Calculated properties

* Cs2CrI4 [P21/m]: r2SCAN+rVV10 (remark: the magnetic order is undecided) magnetic moment 0.57 μ_B/atom
* BaSrCo2O5 [P4/mbm]: PBE+U magnetic moment 0.00 μ_B/atom
* NdAlO3 [R-3c]: GGA-PBE (remark: 4f levels left out) calculated band gap E_g 4.36 eV
* LaAuAl3 [I4mm]: r²SCAN atomic volume 20.8 Å³ per atom
* NiMnO2(OH)2 [C2/m]: r2SCAN+rVV10 mass density 4.41 g/cm^3, E_coh per atom 4.56 eV per atom
* post-perovskite calcium iridate, spin-paired calculation: r²SCAN ΔE_f -1.89 eV per atom
* potassium tin iodide [R-3]: r²SCAN mass density 3.78 g/cm^3, E_hull (compound itself excluded from the hull) 19 meV atom⁻¹, E_coh per atom 2.56 eV per atom
* thiogallate-type cadmium thioaluminate: DD-r2SCANH with spin-orbit coupling calculated band gap E_g 4.73 eV; vs experiment: band gap 4.2 eV (tetragonal, approximate)
* Mn2NiCu2 [C2/m]: r²SCAN B_0 137 GPa
* Th5Pt2In4 [Pbam]: PBEsol, at 300 K with vibrations finite-temperature volume V at 300 K (DFT-PBEsol, vibrations included) 25.98 Å³ per atom
* silver zinc tin sulfide [I-42m]: r2SCAN+rVV10 G 17 GPa, Young's modulus 46 GPa
* Zr5Ta3N4 [P4mm]: r²SCAN atomic volume 14.6 Å³ per atom
* Tl3ScF6 [P-1]: HSE calculated band gap E_g 4.66 eV
* ordered MgTe0.25Se0.75 [P63mc]: r2SCANh calculated band gap E_g 3.66 eV
* CaTiTeO6 [Pc]: HSE calculated minimum direct band gap 3.67 eV
* potassium auride [R-3m]: rev-vdW-DF2 magnetic moment 0.00 μ_B/atom
* Pt2MnAl [I4/mmm]: GGA-PBE max. atomic moment 3.72 μ_B, saturation magnetization 0.00 T, absolute DOS spin polarization at E_F 0.0 %, lowest energy among non-FM spin configurations, referenced to FM -15 meV per magnetic atom
* double perovskite Cs2CuInBr6: HSE calculated minimum direct band gap 0.44 eV
* LiAgI2 [P4/mmm]: r²SCAN atomic volume 28.4 Å³ per atom
* magnesium orthotellurate [R-3]: GGA-PBE magnetic moment 0.00 μ_B/atom
* V3HO3 [Pm-3m]: GGA-PBE B_0 258 GPa
* Ba2GaTaO6 [R-3m]: r²SCAN ΔE_f -2.99 eV per atom
* CsInBr2 [Pmc21]: r2SCAN+rVV10 magnetic moment 0.00 μ_B/atom
* LiCaAlN2 [P21/c]: r2SCAN+rVV10 mass density 3.00 g/cm^3, E_hull (compound itself excluded from the hull) -27 meV atom⁻¹, E_coh per atom 4.71 eV per atom